Calculated properties

| formula | space group | theory | formation energy [eV/atom] |
|---|---|---|---|
| Fe3WO6 | P-1, no. 2 | PBE+U | -1.81 |